According to LAK on r2SCAN geometries, a Zn atom (bonded to 4 O; 2.64 Å from the defect) at an O vacancy with one H 2.2 Å away (charge -1; as H on metal; the missing O was bonded to 2 Ga and 2 Zn; the metals nearest to the vacant site are Ga at 1.4 Å, Ga at 1.6 Å, Zn at 2.1 Å, Zn at 2.6 Å and Zn at 2.7 Å) in gallium zinc oxide (amorphous, 1 Ga per 1 Zn) (remark: such values missed their lab check; a learned potential made the glass; metals trap two of the electrons) has a ⁶⁷Zn quadrupolar coupling constant C_Q of 37.0 MHz.

At the LAK on r2SCAN geometries level, a Zn atom (bonded to 4 O; 3.29 Å from the defect) at interstitial H (charge +1; as a hydroxyl; nearest metals Zn at 2.4 Å, Zn at 2.4 Å, Zn at 2.5 Å, Zn at 2.5 Å and Zn at 2.7 Å) in amorphous Ga-Zn oxide (Ga:Zn = 1:5) (remark: such values missed their lab check; a learned potential made the glass; the sign means little, as η is near 1) shows a ⁶⁷Zn quadrupolar coupling constant C_Q of -25.0 MHz.

At the LAK on r2SCAN geometries level, a Zn atom (neighbours O at 1.95, 1.96 and 2.03 Å; H at 1.68 Å; nearest metal Zn at 2.98 Å; 1.68 Å from the defect) at an O vacancy holding one H (charge +1; as H on metal; the missing O was bonded to 2 In and 2 Zn; nearest metals Zn at 1.9 Å, In at 2.2 Å, In at 2.4 Å, Zn at 2.7 Å and Zn at 3.6 Å) in indium zinc oxide (amorphous, 1 In per 5 Zn) (remark: such values missed their lab check; a learned potential made the glass) shows a ⁶⁷Zn quadrupolar coupling constant C_Q of 13.4 MHz and an asymmetry parameter of the nuclear quadrupole interaction of 0.61.

At the HSE06 on r2SCAN geometries level, a Zn atom (bonded to 5 O; 3.29 Å from the defect) at an O vacancy holding one H (charge +1; as H on metal; the missing O was bonded to 1 Ga and 2 Zn; nearest metals Ga at 1.7 Å, Zn at 1.9 Å, Zn at 3.3 Å, Zn at 3.3 Å and Ga at 3.3 Å) in gallium zinc oxide (amorphous, 1 Ga per 2 Zn) (remark: such values missed their lab check; a learned potential made the glass) shows a ⁶⁷Zn quadrupolar coupling constant C_Q of -18.7 MHz.

According to LAK on r2SCAN geometries, a Zn atom (bonded to 5 O at 2.01 to 2.26 Å) in indium zinc oxide (amorphous, 1 In per 2 Zn) (defect-free, quenched sample 7) (remark: such values missed their lab check; a learned potential made the glass) has a ⁶⁷Zn quadrupolar coupling constant C_Q of 16.1 MHz.

According to HSE06 on r2SCAN geometries, a Zn atom (bonded to 4 O and 1 H; to 4 O without the defect; 1.98 Å from the defect) at an O vacancy with one H 2.4 Å away (charge -1; as H on metal; the missing O was bonded to 2 In, 1 Ga and 1 Zn; the metals nearest to the vacant site are In at 1.5 Å, In at 1.8 Å, Zn at 2.6 Å, Ga at 2.9 Å and Zn at 3.7 Å) in a-InGaZnO (In:Ga:Zn = 5:1:3) (remark: such values missed their lab check; a learned potential made the glass; it may ionize in a larger cell; metals trap two of the electrons, and in HSE06 such forms are almost never as stable as charge +1; the sign means little, as η is near 1) has a ⁶⁷Zn quadrupolar coupling constant C_Q of 10.9 MHz.

According to LAK on r2SCAN geometries, a Zn atom (bonded to 5 O at 1.98 to 2.22 Å) in a-InGaZnO (In:Ga:Zn = 3:2:1) (defect-free, quenched sample 6) (remark: such values missed their lab check; a learned potential made the glass) has a ⁶⁷Zn quadrupolar coupling constant C_Q of -8.4 MHz.

According to r²SCAN, a Zn atom (bonded to 4 O; 3.72 Å from the defect) at an O vacancy holding one H (charge -1; as H on metal; the missing O was bonded to 2 Ga and 1 Zn; nearest metals Ga at 1.5 Å, Ga at 1.7 Å, Zn at 2.1 Å, Zn at 3.2 Å and Zn at 3.4 Å) in amorphous In-Ga-Zn oxide (In:Ga:Zn = 1:1:2) (remark: such values missed their lab check; a learned potential made the glass; metals trap two of the electrons, and in HSE06 such forms are almost never as stable as charge +1) has a ⁶⁷Zn quadrupolar coupling constant C_Q of -13.9 MHz and an asymmetry parameter of the nuclear quadrupole interaction of 0.28.

At the LAK on r2SCAN geometries level, a Zn atom (bonded to 4 O; 3.66 Å from the defect) at an O vacancy holding two H (charge 0; as two H on metals; the missing O was bonded to 4 In; nearest metals In at 1.7 Å, In at 2.4 Å, In at 2.4 Å, In at 2.8 Å and Zn at 3.7 Å) in amorphous In-Zn oxide (In:Zn = 2:1) (remark: such values missed their lab check; a learned potential made the glass; includes a lasting rearrangement of the glass) shows a ⁶⁷Zn quadrupolar coupling constant C_Q of 15.3 MHz.

According to r2SCAN with semicore states, a Zn atom (bonded to 5 O at 2.04 to 2.25 Å) in amorphous In-Ga-Zn oxide (In:Ga:Zn = 1:3:6) (defect-free, quenched sample 6) (remark: such values missed their lab check; a learned potential made the glass) has a ⁶⁷Zn quadrupolar coupling constant C_Q of 29.5 MHz.

At the HSE06 on r2SCAN geometries level, a Zn atom (bonded to 4 O; 2.98 Å from the defect) at interstitial H (charge +1; as a hydroxyl; nearest metals In at 2.5 Å, In at 2.5 Å, In at 2.7 Å, Zn at 3.0 Å and In at 3.3 Å) in amorphous In-Ga-Zn oxide (In:Ga:Zn = 2:1:2) (remark: such values missed their lab check; a learned potential made the glass) shows a ⁶⁷Zn quadrupolar coupling constant C_Q of 24.7 MHz.

According to r²SCAN, a Zn atom (bonded to 4 O; to 3 O without the defect; 3.34 Å from the defect) at an O vacancy (charge +2; the missing O was bonded to 4 Zn; nearest metals Zn at 2.3 Å, Zn at 2.4 Å, Zn at 2.4 Å, Zn at 3.3 Å and Zn at 3.4 Å) in a-InGaZnO$_4$ (remark: such values missed their lab check; a learned potential made the glass) has a ⁶⁷Zn quadrupolar coupling constant C_Q of -32.5 MHz and an asymmetry parameter of the nuclear quadrupole interaction of 0.80.

At the HSE06 on r2SCAN geometries level, a Zn atom (bonded to 4 O; 3.39 Å from the defect) at an O vacancy holding one H (charge +1; as H on metal; the missing O was bonded to 3 In; nearest metals In at 1.9 Å, In at 2.0 Å, In at 2.1 Å, Zn at 3.5 Å and In at 3.5 Å) in indium zinc oxide (amorphous, 5 In per 1 Zn) (remark: such values missed their lab check; a learned potential made the glass) shows a ⁶⁷Zn quadrupolar coupling constant C_Q of -25.4 MHz.

According to r²SCAN, a Zn atom (bonded to 4 O; 3.15 Å from the defect) at interstitial H (charge +1; as a hydroxyl; nearest metals Ga at 2.4 Å, Ga at 2.6 Å, Zn at 2.6 Å, Ga at 2.6 Å and Zn at 3.2 Å) in gallium zinc oxide (amorphous, 2 Ga per 1 Zn) (remark: such values missed their lab check; a learned potential made the glass) has a ⁶⁷Zn quadrupolar coupling constant C_Q of 13.3 MHz and an asymmetry parameter of the nuclear quadrupole interaction of 0.81.

At the r2SCAN with semicore states level, a Zn atom (bonded to 4 O at 1.95 to 2.00 Å) (the higher in coupling of 2 such) in indium zinc oxide (amorphous, 1 In per 3 Zn) (defect-free, quenched sample 7) (remark: such values missed their lab check; a learned potential made the glass) shows a ⁶⁷Zn quadrupolar coupling constant C_Q of 17.4 MHz.

According to r²SCAN, a Zn atom (bonded to 3 O; 3.31 Å from the defect) at an O vacancy holding one H (charge +1; as H on metal; the missing O was bonded to 2 In, 1 Ga and 1 Zn; nearest metals In at 2.0 Å, Zn at 2.1 Å, In at 2.4 Å, Ga at 3.0 Å and Ga at 3.3 Å) in a-InGaZnO (In:Ga:Zn = 1:3:2) (remark: such values missed their lab check; a learned potential made the glass) has a ⁶⁷Zn quadrupolar coupling constant C_Q of 47.1 MHz and an asymmetry parameter of the nuclear quadrupole interaction of 0.80.

At the HSE06 on r2SCAN geometries level, a Zn atom (neighbours O at 1.96, 2.04, 2.04 and 2.05 Å; nearest metal In at 3.07 Å; 2.5 Å from the defect) at interstitial H (charge +1; as a hydroxyl; nearest metals Zn at 2.5 Å, Zn at 2.5 Å, Zn at 2.6 Å, In at 2.7 Å and In at 3.2 Å) in a-InGaZnO (In:Ga:Zn = 2:1:3) (remark: such values missed their lab check; a learned potential made the glass; includes a lasting rearrangement of the glass) shows a ⁶⁷Zn quadrupolar coupling constant C_Q of -15.9 MHz and an asymmetry parameter of the nuclear quadrupole interaction of 0.52.

At the r2SCAN with semicore states level, a Zn atom (bonded to 4 O at 1.92 to 2.08 Å) in a-InGaZnO (In:Ga:Zn = 1:1:4) (defect-free, quenched sample 5) (remark: such values missed their lab check; a learned potential made the glass) shows a ⁶⁷Zn quadrupolar coupling constant C_Q of 27.9 MHz.

According to r²SCAN, a Zn atom (bonded to 4 O; 3.94 Å from the defect) at an O vacancy (charge +2; the missing O was bonded to 1 In, 1 Ga and 1 Zn; nearest metals Ga at 1.9 Å, Zn at 2.1 Å, In at 3.0 Å, In at 3.1 Å and In at 3.4 Å) in a-InGaZnO (In:Ga:Zn = 1:2:1) (remark: such values missed their lab check; a learned potential made the glass; the structure isn't a minimum in HSE06; includes a lasting rearrangement of the glass) has a ⁶⁷Zn quadrupolar coupling constant C_Q of 25.2 MHz and an asymmetry parameter of the nuclear quadrupole interaction of 0.73.

According to LAK on r2SCAN geometries, a Zn atom (neighbours O at 1.93, 1.96 and 2.11 Å; H at 1.70 Å; nearest metal Zn at 2.62 Å; 1.7 Å from the defect) at interstitial H (charge -1; as H on metal; nearest metals Zn at 1.7 Å, Zn at 1.7 Å, Zn at 2.1 Å, In at 3.4 Å and Zn at 3.5 Å) in indium zinc oxide (amorphous, 1 In per 1 Zn) (remark: such values missed their lab check; a learned potential made the glass; usually not the lowest form at this charge; includes a lasting rearrangement of the glass; the sign means little, as η is near 1) has a ⁶⁷Zn quadrupolar coupling constant C_Q of 14.2 MHz and an asymmetry parameter of the nuclear quadrupole interaction of 0.94.